Computed values

Compound, System, Theory, Remark, Result
amorphous SiO2 with 4.1 OH per 100 Å² of surface, "reaction O-H* + HfCp(NMe2)3 → O-Hf(C5H5)(NMe2)2* + HNMe2 (HfCp(NMe2)3 = (cyclopentadienyl)tris(dimethylamido)hafnium) at a full inhibitor layer of methanesulfonic acid (bound by MeSO3H + OH* → CH3SO3* + H2O; 3.4 per nm²), slab cell with a surface area of 1.45 nm²", rev-vdW-DF2//r2SCAN+rVV10, not checked against measurements; a spectator ligand has slipped on or left its metal; one patch of a glass that a learned potential made; the slab has a lower form, reaction energy (from the separated reactants to the adsorbed products) 0.87 eV; reaction energy (from the separated reactants to the separated products) 1.42 eV
surface decomposition of SiBrN(CH3)2* to SiN(CH3)2* + Br* on the Si termination of Mo3Si(110), -, RPBE//rev-vdW-DF2, not checked against measurements, reaction energy (each species adsorbed separately) 0.24 eV
clean Ru(0001), "reaction MoO2Cl2 → MoOCl2* + O* at a full inhibitor layer of trimethoxy(propyl)silane (bound by Si(nPr)(OMe)3 → SiC6H15O3* + ½ H2; 1.9 per nm²), slab cell with a surface area of 1.57 nm²", rev-vdW-DF2//r2SCAN+rVV10, "not checked against measurements; the inhibitors move aside, over an unknown barrier", reaction energy (from the separated reactants to the adsorbed products) -2.22 eV
the reaction Al(CH3CH(CH2)CH3)I* → AlI* + CH3CH(CH2)CH3* on Al-terminated Al3Ti(110), -, r2SCAN+rVV10//rev-vdW-DF2, this method puts whole depositions too far uphill, reaction energy (each species adsorbed separately) 0.55 eV
reaction TiCpCl2* → TiCl2* + (Cp)* on Al-terminated γ-TiAl(110), -, optB88-vdW//rev-vdW-DF2, this method puts whole depositions too far uphill, reaction energy (each species adsorbed separately) 0.83 eV
the reaction CH2CH* → C2H2* + H* on W(110), -, RPBE//rev-vdW-DF2, not checked against measurements, reaction energy (each species adsorbed separately) -1.32 eV
chlorine-passivated Si0.5Ge0.5(100)-2×1 surface with a single Cl bonded to every dimer atom, "etch step (*Ge)(*Si)(*SiCl)GeCl + HCl(g) → (*Ge)(*SiCl)GeCl2 + *SiH (HCl breaking the Ge-Si back bond), at the Ge that starts bonded to Cl at 2.16, Si at 2.41, Si at 2.47 and Ge at 2.44 Å, whose 2.41 Å bond breaks, 1.22 nm² cell", rev-vdW-DF2//r2SCAN+rVV10, not checked against measurements; one random arrangement of the alloy; other bonds change too; the product probably lies well above its usual form, reaction energy (from the separated reactants to the product) 0.78 eV
the reaction BO* → B* + O* on Ni/Si-terminated NiSi(111), -, RPBE//rev-vdW-DF2, not checked against measurements, reaction energy (each species adsorbed separately) 0.07 eV
bond scission of adsorbed RhO(CH2CHCHCH2) that gives Rh(CH2CHCHCH2)* and O* on rhodium (211), -, r2SCAN+rVV10//rev-vdW-DF2, this method puts whole depositions too far uphill; the slab's lower magnetic state isn't used, reaction energy (each species adsorbed separately) -0.10 eV
clean Mo(110), "reaction BuCN → C5H8N* + H* (by C-H scission; BuCN = pentanenitrile), slab cell with a surface area of 1.12 nm²", r2SCAN+rVV10, not checked against measurements, "reaction energy (from the separated reactants to the adsorbed products, with the surface annealed) -3.98 eV"
amorphous HfO2 with 6.7 OH per 100 Å² of surface, "reaction [C4H9O3P]H* + HfCp(NMe2)3 → [C4H9O3P]Hf(C5H5)(NMe2)2* + HNMe2 (HfCp(NMe2)3 = (cyclopentadienyl)tris(dimethylamido)hafnium) at a full inhibitor layer of butylphosphonic acid (bound by BuPO3H2 + OH* → PC4H10O3* + H2O; 3.3 per nm²), less one molecule per cell,, slab cell with a surface area of 1.19 nm²", rev-vdW-DF2//r2SCAN+rVV10, not checked against measurements; one patch of a glass that a learned potential made, reaction energy (from the separated reactants to the adsorbed products) -0.96 eV; reaction energy (from the separated reactants to the separated products) -0.98 eV
clean Ir(111), "reaction AlHMe2 → AlMe2* + H* (dissociative adsorption), lateral cell area of 1.02 nm²", r2SCAN+rVV10, not checked against measurements; other bonds change too, reaction energy (from the separated reactants to the product) -3.90 eV